Computed values

With r2SCAN meta-GGA, we obtain for the (11-20) surface of Mo2C (R-3m) (8.9 Å film) a specific surface energy of 3.34 J/m^2.
Calculations on the (1 1 0) surface of NiAlP (nickel aluminum phosphide) (F-43m, No. 216) (film thickness 7.7 Å) with HSE06 hybrid DFT (remark: doubtful: it includes the strain energy of another functional's geometry) yield a specific surface energy of 1.18 J/m^2.